{"compound": "BaCaTe4", "space_group": "P4/nbm", "method": "r²SCAN", "total magnetic moment per atom [μB/atom]": 0.00}